First-principles data

r2SCAN predicts that indium(I) chloride (Cmcm) (ε_biax = +0.75% in the (001) plane) has a lattice constant a of 4.329 Å, a lattice constant b of 12.46 Å, a lattice constant c of 4.409 Å, a density of 4.198 g/cm³, a mean distance to the nearest neighbour of 2.819 Å and a shortest distance from Cl to its first shell of neighbours of 2.819 Å. Experimentally, unstrained InCl (Cmcm) has a density of 4.18 g/cm³ (red form).